Calculated properties

TaW2Si6 (space group C2/m), (100)-oriented surface, t_film = 15.8 Å | GGA-PBEsol | work function 4.34 eV
VTaC2 (space group R-3m), (10-10)-oriented surface, t_film = 3.6 Å | GGA-PBE | work function 3.94 eV
NiSi2 (space group Fm-3m), (111) surface, 12.4 Å film | GGA-PBEsol | work function 4.59 eV [measured: NiSi2 (Fm-3m): work function 5.03 eV]
delta-TiH2 (space group Fm-3m), (110) surface, 14.1 Å film | r²SCAN | work function 3.10 eV
silver, (10-10) surface slab, approximately 7 Å thick | GGA-PBEsol | work function 4.48 eV
Ni3Ga2Sb2 (space group C2/m), (001)-oriented surface, t_film = 10.3 Å | LDA | work function 4.33 eV
WMoSi4 (space group C2/m), (100)-oriented surface, t_film = 7.8 Å | GGA-PBEsol | work function 4.52 eV
MnCoP (space group Pnma), (010)-oriented surface, t_film = 3.4 Å | r²SCAN (remark: doubtful) | work function 4.32 eV
ZrTiSi2, (100) surface slab, approximately 8 Å thick, indexed in the ordered unit cell, with Ni on the outermost Ti sites | WC | work function 4.10 eV
Ta2W2TiC5 (space group I4/mmm), (110)-oriented surface, t_film = 4.4 Å | GGA-PBEsol | work function 3.71 eV
η-AuSn4 (space group Ccce), (001)-oriented surface, t_film = 6.6 Å | GGA-PBE | work function 4.03 eV
AlB2-type tantalum diboride (space group P6/mmm), (11-20)-oriented surface, t_film = 6.2 Å | rev-vdW-DF2 | work function 5.15 eV [measured: TaB2 (P6/mmm): work function 4.09 eV (298 K)]